Compound, Case, Theory, Remark, Result
clean TiN (100) facet, "reaction SiMe2(nOct)(NMe2) → SiMe2(nOct)* + NMe2* (SiMe2(nOct)(NMe2) = (dimethylamino)dimethyl(octyl)silane), 1.78 nm² cell", optB88-vdW//r²SCAN+rVV10, not checked against measurements, "reaction energy from the separated reactants to the adsorbed products, with the surface annealed -1.09 eV"
a-SiO2 slab with 4.1 surface OH per nm², "reaction O-H* + Ru(EtCp)2 → O-Ru(EtCp)* + EtCpH (Ru(EtCp)2 = bis(ethylcyclopentadienyl)ruthenium) at a full inhibitor layer of octylphosphonic acid (bound by OctPO3H2 + OH* → PC8H18O3* + H2O; 4.1 per nm²), less one molecule per cell,, 1.45 nm² cell", rev-vdW-DF2//r²SCAN+rVV10, not checked against measurements; one patch of a glass that a learned potential made; the reference layer relaxed to a lower form; the slab has a lower form, "reaction energy with the products still adsorbed, referenced to the separated reactants 1.66 eV"
"Si0.5Ge0.5(100):OH,H with OH on Si and H on Ge in each dimer, alternating sides along the row", "reaction Ge-H* + MoO2Cl2 → Ge-MoO2Cl* + HCl, 1.22 nm² cell", r²SCAN+rVV10, not checked against measurements; one random arrangement of the alloy; other bonds change too, "reaction energy with the products still adsorbed, referenced to the separated reactants -0.27 eV; reaction energy from the separated reactants to the separated products 0.30 eV; desorption energy of the gaseous by-product 0.57 eV"
hydroxyl-covered hexagonal La2O3(0001) (OH coverage 10.0 nm⁻²), "reaction MoO2Cl2 → MoO2Cl* + Cl* at a full inhibitor layer of aniline (bound by aniline + OH* → C6H6N* + H2O; 3.3 per nm²), 1.20 nm² cell", HSE06-D3(BJ)//r²SCAN+rVV10, "not checked against measurements; other bonds change too; the slab has a lower form; the surface has many forms, and lower ones may exist", "reaction energy with the products still adsorbed, referenced to the separated reactants -1.59 eV"
a-HfO2 slab with 6.7 surface OH per nm², "reaction O-H* + HfCpCl3 → O-Hf(C5H5)Cl2* + HCl (HfCpCl3 = trichloro(cyclopentadienyl)hafnium) at a full inhibitor layer of aniline (bound by aniline + OH* → C6H6N* + H2O; 4.2 per nm²), 1.19 nm² cell", rev-vdW-DF2//r²SCAN+rVV10, not checked against measurements; one patch of a glass that a learned potential made, reaction energy from the separated reactants to the separated products 2.43 eV
"amorphous Si3N4 with 4.3 NH2 and 4.3 NH per nm², carrying the product of CoCp(CO)2 → Co(C5H5)(CO)* + CO", "reaction Co(C5H5)(CO)* + H2 → CoH(C5H5)(CO)* + H* (with that H on an atom that held the fragment), 1.16 nm² cell", optB88-vdW//r²SCAN+rVV10, not checked against measurements; its edge-sharing tetrahedra may be unusually reactive; one patch of a glass that a learned potential made; other bonds change too; the path runs on past a lower product; the precursor's own reaction is doubtful; the slab has a lower form, "reaction energy with the products still adsorbed, referenced to the separated reactants 0.21 eV"
"amorphous WO3 with 4.1 OH per nm² (a model of tungsten's native oxide), carrying the product of O-H* + Ru(C6H6)(chd) → O-Ru(C6H6)(chd·H)*", "reaction Ru(C6H6)(chd·H)* + H2 → RuH(C6H6)* + chd·H2, 1.46 nm² cell", rev-vdW-DF2//r²SCAN+rVV10, not checked against measurements; one patch of a glass that a learned potential made, reaction energy from the separated reactants to the separated products -0.05 eV
bare Cu(111) slab, "reaction C12H28NSi* → CH2* + C11H26NSi* at a full inhibitor layer of (dimethylamino)dimethyl(octyl)silane (bound by SiMe2(nOct)(NMe2) → SiC12H28N* + ½ H2; 1.3 per nm²), 1.48 nm² cell", RPBE//r²SCAN+rVV10, r2SCAN+rVV10 missed its lab check on layers' densities and losses; counts from a higher form of the layer; the products may lie far above their lowest places, "heat of reaction at the DFT energy level (ΔE), to adsorbed products 1.02 eV"
rutile SnO2(110) bearing 4.7 on-top (terminal) OH and 4.7 bridging OH per square nanometre, "reaction O-H* + MoF6 → O-MoF5* + HF, 1.29 nm² cell", r²SCAN+rVV10, not checked against measurements; other bonds change too; sensitive to the slab's thickness, "reaction energy with the products still adsorbed, referenced to the separated reactants -1.01 eV; reaction energy from the separated reactants to the separated products -0.23 eV; desorption energy of the gaseous by-product 0.77 eV"
bare W(110) slab, "reaction C4H12NSi* → CH3* + C3H9NSi* at a full inhibitor layer of bis(dimethylamino)dimethylsilane (bound by SiMe2(NMe2)2 → SiC4H12N* + C2H6N*; 1.3 per nm²), 1.48 nm² cell", RPBE//r²SCAN+rVV10, r2SCAN+rVV10 missed its lab check on layers' densities and losses; the products may lie far above their lowest places, "heat of reaction at the DFT energy level (ΔE), to adsorbed products 0.53 eV"
"amorphous Al2O3 (7.2 OH per nm²) after chemisorption of Mo(PhEt)2 as O-Mo(PhEt)(PhEt·H)* at O-H* sites, with no ligand released", "reaction Mo(PhEt)(PhEt·H)* + H2 → Mo(PhEt·H)(H2)* + PhEt, 2.22 nm² cell", HSE06-D3(BJ)//r²SCAN+rVV10, not checked against measurements; one patch of a glass that a learned potential made; the slab has a lower form, reaction energy from the separated reactants to the separated products 2.09 eV
0.25 ML O(hcp)/Ru(0001) in the (2×2) phase, "reaction C3H9Si* → CH3* + C2H6Si* at a full inhibitor layer of (dimethylamino)trimethylsilane (bound by SiMe3(NMe2) → SiC3H9* + C2H6N*; 1.1 per nm²), 1.76 nm² cell", RPBE//r²SCAN+rVV10, r2SCAN+rVV10 missed its lab check on layers' densities and losses; the products may lie far above their lowest places, "heat of reaction at the DFT energy level (ΔE), to adsorbed products 1.31 eV"